Sn2Mo3Ge5 (No. 119) was studied in SCAN, where its formation energy from the elements equals 0.57 eV per atom. cubic perovskite CsCdF3 (No. 221) was studied in WC (remark: doubtful), where its harmonic mean of the directional hole effective masses equals 0.946 m0.